| crystal | space group | method | calculated band-gap energy [eV] |
|---|---|---|---|
| HgZnSeTe | R3m, no. 160 | mBEEF | 0.0 |